Calculated properties

According to ωB97X-D3(BJ), gaseous VEtCl3 (name: trichloro(ethyl)vanadium) has a largest Cl-V-Cl angle of 117 degrees.